Relaxed structures from a DFT study of the step SiMe3(NMe2) → SiMe3* + NMe2* on bare GaAs(110)

They can include metastable forms, forms that only their symmetry keeps from distorting, and reference structures, such as a clean host or a free molecule. Many lattices were held, and may come from another functional. Learned potentials proposed many of the starting structures, and made any amorphous part.

A slab (30 As, 5 C, 30 Ga, 15 H, 1 N and 1 Si atoms), relaxed in r2SCAN+rVV10 with the first 24 atoms held:
82
Lattice="11.9803 0 0 0 11.2952 0 0 0 22" pbc="T T F"
As 1.997 1.584 4.75
As 5.99 1.583 4.751
As 9.984 1.584 4.75
As 1.997 7.231 4.75
As 5.99 7.231 4.75
As 9.984 7.231 4.75
Ga 0 0.397 5.421
Ga 3.993 0.396 5.421
Ga 7.987 0.396 5.421
Ga 0 6.044 5.421
Ga 3.993 6.044 5.421
Ga 7.987 6.044 5.421
Ga 1.996 2.787 6.909
Ga 5.99 2.787 6.909
Ga 9.984 2.787 6.909
Ga 1.997 8.434 6.908
Ga 5.99 8.434 6.909
Ga 9.984 8.434 6.908
As 0 4.211 6.989
As 3.993 4.21 6.988
As 7.987 4.21 6.988
As 0 9.858 6.988
As 3.994 9.858 6.988
As 7.987 9.858 6.988
Ga 0.007 0.001 8.981
Ga 3.991 0.003 8.981
Ga 7.988 -0.001 8.979
As 2.002 1.447 8.99
As 5.991 1.436 8.988
As 9.984 1.428 8.976
Ga 4 5.616 9.035
Ga 7.977 5.636 8.986
Ga 11.977 5.644 8.983
As 2.003 7.064 8.981
As 5.983 7.067 8.965
As 9.976 7.066 8.976
Ga 9.963 2.771 11.05
As 0.001 4.174 10.958
As 7.976 4.206 10.989
Ga 5.992 8.404 11.026
Ga 9.969 8.425 11.036
Ga 2.008 8.468 11.006
As 11.966 9.842 10.962
As 4.01 9.856 10.979
As 7.976 9.852 10.96
Ga 2.061 2.819 11.061
Ga 5.95 2.805 11.057
As 4.016 4.292 11.089
Ga 3.975 0.406 12.533
Ga 7.952 0.381 12.536
Ga 11.933 0.392 12.508
Ga 11.878 5.975 12.529
Ga 7.976 6.059 12.539
As 2.051 6.987 12.993
Ga 4.25 5.721 13.141
As 1.955 1.562 13.172
As 5.971 1.58 13.218
As 9.95 1.575 13.215
As 9.973 7.23 13.222
As 6.071 7.336 13.2
H 1.093 10.371 14.31
H 11.634 9.304 14.414
H 2.256 4.213 14.734
H 3.904 9.397 14.847
N 4.204 4.992 14.866
C 0.598 9.583 14.889
H 3.486 3.009 15.147
Si 1.767 8.136 15.061
C 3.188 4.062 15.288
H 6.184 5.534 15.336
H 5.846 3.796 15.514
C 5.42 4.807 15.629
C 3.448 8.739 15.594
H 4.132 7.901 15.755
H 0.374 10 15.878
H 0.099 6.524 15.958
C 1.077 6.898 16.273
H 2.971 4.186 16.362
H 1.751 6.049 16.397
H 3.361 9.303 16.529
H 5.218 4.956 16.701
H 0.95 7.38 17.249

A slab (30 As, 5 C, 30 Ga, 15 H, 1 N and 1 Si atoms), relaxed in rev-vdW-DF2 with the first 24 atoms held:
82
Lattice="11.9803 0 0 0 11.2952 0 0 0 22" pbc="T T F"
As 1.997 1.584 4.75
As 5.99 1.583 4.751
As 9.984 1.584 4.75
As 1.997 7.231 4.75
As 5.99 7.231 4.75
As 9.984 7.231 4.75
Ga 0 0.397 5.421
Ga 3.993 0.396 5.421
Ga 7.987 0.396 5.421
Ga 0 6.044 5.421
Ga 3.993 6.044 5.421
Ga 7.987 6.044 5.421
Ga 1.996 2.787 6.909
Ga 5.99 2.787 6.909
Ga 9.984 2.787 6.909
Ga 1.997 8.434 6.908
Ga 5.99 8.434 6.909
Ga 9.984 8.434 6.908
As 0 4.211 6.989
As 3.993 4.21 6.988
As 7.987 4.21 6.988
As 0 9.858 6.988
As 3.994 9.858 6.988
As 7.987 9.858 6.988
As 5.994 1.444 9.022
As 9.985 1.441 9.016
As 2.006 1.457 9.025
Ga 7.976 5.626 9.025
Ga 11.977 5.644 9.017
As 2.009 7.076 9.023
As 5.983 7.075 9.002
As 9.973 7.078 9.016
Ga 0.008 11.292 9.015
Ga 3.994 11.291 9.016
Ga 7.992 11.287 9.014
Ga 4.002 5.603 9.072
As 0.004 4.177 11.014
As 11.968 9.845 11.026
As 4.019 9.863 11.044
As 7.978 9.859 11.027
Ga 2.069 2.803 11.134
Ga 5.941 2.778 11.135
Ga 9.962 2.762 11.133
As 7.966 4.209 11.057
Ga 5.996 8.382 11.109
Ga 9.971 8.407 11.123
Ga 2.014 8.454 11.099
As 4.016 4.306 11.173
Ga 11.938 0.398 12.606
Ga 3.987 0.399 12.657
Ga 7.966 0.378 12.658
Ga 11.869 5.953 12.653
Ga 7.969 6.05 12.663
As 2.051 6.988 13.13
As 1.961 1.589 13.3
Ga 4.254 5.718 13.281
As 6.067 7.372 13.34
As 5.984 1.605 13.357
As 9.962 1.607 13.352
As 9.969 7.249 13.362
H 1.044 10.408 14.466
H 11.592 9.312 14.588
H 2.248 4.22 14.903
N 4.217 4.974 15.014
H 3.893 9.459 14.99
C 0.567 9.603 15.053
Si 1.76 8.159 15.208
H 3.471 2.997 15.34
C 3.187 4.066 15.46
H 6.216 5.512 15.455
H 5.859 3.771 15.684
C 3.444 8.791 15.745
C 5.44 4.798 15.775
H 4.146 7.959 15.915
H 0.093 6.534 16.124
H 0.351 10.016 16.054
C 1.075 6.923 16.442
H 2.975 4.216 16.542
H 1.757 6.074 16.589
H 3.342 9.363 16.684
H 5.246 4.979 16.854
H 0.936 7.426 17.415

A slab (30 As, 5 C, 30 Ga, 15 H, 1 N and 1 Si atoms), relaxed in PBEsol with the first 24 atoms held:
82
Lattice="11.9803 0 0 0 11.2952 0 0 0 22" pbc="T T F"
As 1.997 1.584 4.75
As 5.99 1.583 4.751
As 9.984 1.584 4.75
As 1.997 7.231 4.75
As 5.99 7.231 4.75
As 9.984 7.231 4.75
Ga 0 0.397 5.421
Ga 3.993 0.396 5.421
Ga 7.987 0.396 5.421
Ga 0 6.044 5.421
Ga 3.993 6.044 5.421
Ga 7.987 6.044 5.421
Ga 1.996 2.787 6.909
Ga 5.99 2.787 6.909
Ga 9.984 2.787 6.909
Ga 1.997 8.434 6.908
Ga 5.99 8.434 6.909
Ga 9.984 8.434 6.908
As 0 4.211 6.989
As 3.993 4.21 6.988
As 7.987 4.21 6.988
As 0 9.858 6.988
As 3.994 9.858 6.988
As 7.987 9.858 6.988
Ga 0.009 0.008 8.982
Ga 3.995 0.005 8.984
Ga 7.989 0.002 8.984
As 5.993 1.442 8.991
As 9.984 1.435 8.982
As 2.006 1.451 8.993
Ga 4.004 5.617 9.032
Ga 7.98 5.638 8.992
Ga 0.001 5.651 8.986
As 2.009 7.069 8.987
As 5.987 7.071 8.972
As 9.978 7.072 8.981
As 0.01 4.175 10.959
As 7.978 4.208 10.997
Ga 9.977 8.427 11.046
Ga 2.013 8.465 11.024
As 11.974 9.846 10.965
As 4.022 9.853 10.983
As 7.979 9.855 10.971
Ga 2.073 2.815 11.065
Ga 5.95 2.801 11.062
Ga 9.972 2.774 11.06
As 4.019 4.303 11.098
Ga 6 8.392 11.05
Ga 3.998 0.415 12.527
Ga 7.976 0.403 12.532
Ga 11.955 0.404 12.507
Ga 11.869 5.983 12.529
Ga 7.973 6.068 12.544
As 2.045 6.991 13.021
As 1.98 1.575 13.193
As 5.988 1.596 13.233
As 9.973 1.592 13.232
Ga 4.239 5.726 13.16
As 9.97 7.248 13.241
As 6.068 7.342 13.243
H 1.059 10.388 14.313
H 11.599 9.29 14.422
H 2.22 4.271 14.764
N 4.202 4.976 14.872
H 3.876 9.427 14.931
C 0.565 9.592 14.905
Si 1.737 8.143 15.093
H 3.415 3.014 15.175
C 3.162 4.091 15.313
H 6.203 5.487 15.294
H 5.835 3.741 15.485
C 5.424 4.769 15.609
C 3.424 8.723 15.65
H 4.11 7.866 15.759
H 0.327 10.018 15.896
H 0.014 6.566 15.964
C 1.014 6.901 16.29
H 2.96 4.231 16.4
H 1.664 6.019 16.398
H 3.343 9.237 16.625
H 5.25 4.924 16.696
H 0.904 7.374 17.283
